Simulation summary

When the nitrogen-vacancy pair (N_O–V_Y) in cubic Y2O3 (No. 206) (net charge +2, at the Y lattice position having 6 O atoms 2.25 to 2.33 Å away) is calculated with r2SCAN (remark: such values missed their lab check, which had only other elements), the initial-state Y 3d ΔBE referenced to the defect-free host (1 atom, distance to defect center 3.3 Å, algebraic minimum over 2 nonequivalent sites at that distance) is 0.46 eV, the Y 3d BE shift vs. defect-free bulk in the initial-state approximation (single atom 3.3 Å from the defect centre, higher-valued of 2 environments at this distance) is 0.83 eV, the initial-state Y 3d core-level binding energy shift relative to the pristine crystal for an atom 3.4 Å from the defect center is 0.64 eV, the initial-state Y 3d core-level binding energy shift relative to the pristine crystal for an atom 3.7 Å from the defect center is 0.76 eV, the initial-state Y 3d core-level binding energy shift relative to the pristine crystal for an atom 3.8 Å from the defect center is 0.78 eV and the initial-state Y 3d core-level binding energy shift relative to the pristine crystal for an atom 4.1 Å from the defect center is 0.12 eV.